Calculated properties

1. rutile VO2 in P42/mnm: PBE+U density of states within about 0.2 eV of the Fermi level 0.638 states/eV per atom, spin polarisation near the Fermi level 100 %, largest spin moment on one atom 1.191 μB
2. Ag2As2Ba in #139, +4.5% strain applied along the [100] axis: SCAN density of states within about 0.2 eV of the Fermi level 0.312 states/eV per atom
3. ordered Ni3Ge0.5Si0.5 in #123, +1% strain applied along the [001] axis: DFT (PBE) (remark: doubtful) density of states within about 0.2 eV of the Fermi level 0.491 states/eV per atom
4. monoclinic NiTi: DFT (PBE) density of states within about 0.2 eV of the Fermi level 0.713 states/eV per atom, mean Fermi velocity 2.029 10⁵ m/s